DFT results

Q³ α-cristobalite SiO$_{2}$(101) surface (4.9 SiOH nm⁻²), band of the antisymmetric C-H stretch of CH3 bonded to Al (4 modes per cell) at the reacting site after the step Hf-O-H* + AlMe3 → Hf-O-AlMe2* + CH4 (earlier: HfCl4 binds at O-H and loses Cl as HCl, then H2O replaces the grafted group's Cl with OH, releasing HCl (three times)), slab model with a cell area of 1.6 nm² / rev-vdW-DF2 (remark: the product may have lower forms) / average length of the bonds undergoing the stretching vibration 1.105 Å